Computed values

[r²SCAN shifted to the HSE06 gap] Zn2SnGeP4 in I-4: refractive index at long wavelengths = 3.14, electronic permittivity = 9.84, refractive index at 589 nm = 3.66, birefringence at long wavelengths = 0.002, birefringence at 589 nm = 0.016, onset of direct absorption at 1 per μm = 2.05 eV
[r²SCAN+rVV10 shifted to the HSE06 gap] Ga4GeSb2Te in I-42m, tetragonal: refractive index at long wavelengths = 3.63, electronic permittivity = 13.2, refractive index at 589 nm = 4.86, birefringence at long wavelengths = 0.013, birefringence at 589 nm = 0.020, onset of direct absorption at 1 per μm = 1.01 eV
[r²SCAN shifted to the HSE06 gap] YK2IO6 in Fm-3m, cubic: refractive index at long wavelengths = 1.81, electronic permittivity = 3.26, refractive index at 589 nm = 1.83, Abbe number = 47, onset of direct absorption at 1 per μm = 5.55 eV, theoretical onset above band gap = 1.30 eV
[r²SCAN+rVV10 shifted to the HSE06 gap] K2CuBr2Cl2 in Fmmm: refractive index at long wavelengths = 1.76, electronic permittivity = 3.10, refractive index at 589 nm = 1.90, birefringence at long wavelengths = 0.281, birefringence at 589 nm = 0.452, onset of direct absorption at 1 per μm = 2.56 eV
[r²SCAN+U shifted to the HSE06 gap] Mn4La2Ba2O11 in Cmmm, orthorhombic: refractive index at long wavelengths = 2.35, electronic permittivity = 5.50, refractive index at 589 nm = 2.60, birefringence at long wavelengths = 0.092, birefringence at 589 nm = 0.211, onset of direct absorption at 1 per μm = 2.44 eV
[r²SCAN+rVV10 shifted to the HSE06 gap] ScRbFr2Cl6 in Fm-3m, cubic: refractive index at long wavelengths = 1.67, electronic permittivity = 2.78, refractive index at 589 nm = 1.69, Abbe number = 41, onset of direct absorption at 1 per μm = 5.95 eV, theoretical onset above band gap = 0.21 eV
[r²SCAN+rVV10 shifted to the HSE06 gap] anti-CdCl2-type Cs2O in R-3m: refractive index at long wavelengths = 2.01, electronic permittivity = 4.05, refractive index at 589 nm = 2.15, birefringence at long wavelengths = 0.006, birefringence at 589 nm = 0.014, onset of direct absorption at 1 per μm = 2.94 eV
[r²SCAN+U+rVV10 shifted to the HSE06 gap] Ti2I3Br3 in Pm: refractive index at long wavelengths = 2.21, electronic permittivity = 4.87, refractive index at 589 nm = 2.40, birefringence at long wavelengths = 0.212, birefringence at 589 nm = 0.308, onset of direct absorption at 1 per μm = 2.31 eV
[r²SCAN+rVV10 shifted to the HSE06 gap] C18H5F5 in P-1, triclinic: refractive index at long wavelengths = 2.17, electronic permittivity = 4.70, refractive index at 589 nm = 2.53, birefringence at long wavelengths = 1.484, birefringence at 589 nm = 2.154, onset of direct absorption at 1 per μm = 2.89 eV
[r²SCAN shifted to the HSE06 gap] YTmK2O4 in P2/m, monoclinic: refractive index at long wavelengths = 1.79, electronic permittivity = 3.21, refractive index at 589 nm = 1.82, birefringence at long wavelengths = 0.065, birefringence at 589 nm = 0.070, Abbe number = 44
[r²SCAN+rVV10 shifted to the HSE06 gap] C11H13N5 in C2/c, monoclinic: refractive index at long wavelengths = 1.85, electronic permittivity = 3.41, refractive index at 589 nm = 1.91, birefringence at long wavelengths = 0.434, birefringence at 589 nm = 0.513, Abbe number = 18
[r²SCAN shifted to the HSE06 gap + SOC] Pa3BiRb4O12 in Im-3m, cubic: refractive index at long wavelengths = 2.07, electronic permittivity = 4.28, refractive index at 589 nm = 2.16, onset of direct absorption at 1 per μm = 2.91 eV, theoretical onset above band gap = 0.43 eV, onset of direct absorption at 10 per μm = 3.32 eV
[r²SCAN shifted to the HSE06 gap] KIF4 in I4/mcm: refractive index at long wavelengths = 1.60, electronic permittivity = 2.56, refractive index at 589 nm = 1.62, birefringence at long wavelengths = 0.128, birefringence at 589 nm = 0.137, Abbe number = 35
[r²SCAN+U+rVV10 shifted to the HSE06 gap] CrRbI3 in C2/c, monoclinic: refractive index at long wavelengths = 1.97, electronic permittivity = 3.88, refractive index at 589 nm = 2.06, birefringence at long wavelengths = 0.084, birefringence at 589 nm = 0.122, onset of direct absorption at 1 per μm = 2.42 eV
[r²SCAN+rVV10 shifted to the HSE06 gap] C20H34N4O18U2 in P-1, triclinic: refractive index at long wavelengths = 1.65, electronic permittivity = 2.73, refractive index at 589 nm = 1.68, birefringence at long wavelengths = 0.037, birefringence at 589 nm = 0.035, Abbe number = 38
[r²SCAN+U shifted to the HSE06 gap] ferrous sulphite in Pnma, orthorhombic: refractive index at long wavelengths = 1.90, electronic permittivity = 3.62, refractive index at 589 nm = 1.94, birefringence at long wavelengths = 0.132, birefringence at 589 nm = 0.138, Abbe number = 37